a mean-field microkinetic model on optB88-vdW//rev-vdW-DF2 (worse than guessing on published processes) gives the Ru(Me-amd)2(CO)2/Si2H6 thermal ALD process for Ru on Ru(10-15) (doses: 10 Pa for 2 s then 100 Pa for 10 s, with 5 s purges, Me-amd: N,N'-dimethylacetamidinate) (remark: this model missed its lab check; every site acts as a step edge in the model; the precursor already loosens a ligand as it lands; the model has no sink for the precursor's carbon, so any that stays limits growth; saturation is unsure, as dense layers rebuild the surface; no growth of Ru, with solid Ru2Si3 favoured; that may be false, as this functional puts deposition too far uphill) a net Ru deposition per ALD cycle at 200 °C of 0.016 atoms/nm².